We ran DFT-LDA on CdO (R3m) (remark: doubtful: it includes the strain energy of another functional's geometry) and found that its energy relative to the zinc blende structure is -7.05 meV/atom.

When cinnabar (HgS) (P3221) is calculated with DFT-LDA, the energy relative to the zinc blende structure is 9.72 meV/atom.

When beta-BeO is calculated with r2SCAN meta-GGA, the energy relative to the zinc blende structure is 7.45 meV/atom.

When wurtzite BP (P63mc) is calculated with GFN1-xTB (tight binding), the energy relative to the zinc blende structure is 18.62 meV/atom.

We ran HSE06 hybrid DFT on ZnSe (P63/mmc) (remark: doubtful: it includes the strain energy of another functional's geometry) and found that its energy relative to the zinc blende structure is 332.3 meV/atom.

We ran RPA@r2SCAN on rocksalt AlP and found that its energy relative to the zinc blende structure is 366.2 meV/atom.

We ran WC on SiGe (P-6m2) and found that its energy relative to the zinc blende structure is 7.78 meV/atom.

We ran r2SCAN meta-GGA on hexagonal ZnTe (P63mc) and found that its energy relative to the zinc blende structure is 6.41 meV/atom.

When NiAs-type MgTe (P63/mmc) is calculated with RPA@r2SCAN, the energy relative to the zinc blende structure is 35.33 meV/atom.

When wurtzite BeTe is calculated with GFN1-xTB (tight binding), the energy relative to the zinc blende structure is 5.83 meV/atom.

We ran RPA@r2SCAN on 2H-GaSb and found that its energy relative to the zinc blende structure is 11.19 meV/atom.

We ran MACE-MPA-0 (machine-learned potential) on wurtzite AlAs (P63mc) and found that its energy relative to the zinc blende structure is 0.32 meV/atom.

When NiAs-type BeSe is calculated with SevenNet-l3i5+D3(BJ) (machine-learned potential), the energy relative to the zinc blende structure is 447.2 meV/atom.

When 2H-GaAs is calculated with DFT (PBEsol), the energy relative to the zinc blende structure is 10.91 meV/atom.